Calculated properties

1. arsenic(III) selenide (C2/m), In_As defect, Wyckoff letter i, multiplicity 4, bonded to 6 Se, mean bond length 2.68 Å: HSE06 hybrid DFT (remark: this charge state isn't settled) d_min(In–Se), q = 0 2.68 Å, In dopant offset from the lattice site at q = 0 0.06 Å, d_min(In–Se), q = -2 2.71 Å, In dopant offset from the lattice site at q = -2 0.26 Å
2. zinc-blende ZnSe (F-43m), In on Zn's site: r2SCAN meta-GGA d_min(In–Se), q = +1 2.55 Å, In dopant offset from the lattice site at q = +1 0.03 Å